Q: What does rev-vdW-DF2//r2SCAN+rVV10 give for the reaction 1/2 O2(g) → O(surface) on Ge(111) with 1 ML on-top H (one per top Ge) and 2.4 O/nm² adsorbed (1.25 nm² cell) (remark: r2SCAN+rVV10 missed its lab check on metals)?
A: The mean ΔE_rxn from zero up to this coverage is -2.54 eV and the mean energy change of the reaction on going from 1.6 nm⁻² to this coverage is -2.57 eV.